Formula  Space group  Case  Theory  Remark  DOS within ~0.4 eV of E_F [states/eV per atom]
Ba2Mg3Zn  R-3m  neutral O interstitial, 24-atom cell  DFT-HSE06  -  0.702
Zr4SnC2Se  P-6m2  -  DFT-PBEsol  doubtful  0.281